Calculated properties

Ti_Ni substitutional defect at the Σ9 (221)[1-10] symmetric tilt GB in NiAl (CsCl type), A = 0.74 nm² per solute
functional: r²SCAN
remark: not checked against measurements
minimum segregation energy over all sites, relative to a substitutional site in bulk NiAl (negative if bound): -1.23 eV